(O₂)_i in amorphous In–Ga–Zn–O (In:Ga:Zn = 1:2:1) (averaged over sites lining the voids) was studied in r²SCAN (remark: a learned potential made the glass; not checked against measurements; it may sooner change its charge at most sites; a lower hop is often missed; one hop doesn't show how mobile it is; the sites that gave a value needn't be typical), where its lowest single-hop migration barrier of O₂ in charge state 0 equals 2.04 eV.
hydrogen interstitial defect in amorphous In-Ga-Sn oxide of metal composition In:Ga:Sn = 1:1:1 (per-site values, averaged) was studied in HSE06 (remark: a learned potential made the glass; not checked against measurements), where its minimum one-hop energy barrier, proton to another O atom, q = +1 equals 0.80 eV.